Calculations on Mg3Nb2O8 (C2/m) with DD-RSH-CAM with spin-orbit coupling yield a computed bandgap difference (lowest direct − fundamental, DD-RSH-CAM) of 0.18 eV.